oxygen dangling bond (two hafnium neighbors) with added hydrogen close to the interface of amorphous HfO2 on single-layer WSe2, 1.1 Å from interface 1 on the amorphous HfO2 side; HISS (remark: one site in one model; shallow levels aren't counted; a lower structure may be missing); stable charge state across the band gap of monolayer WSe2: 0.00 e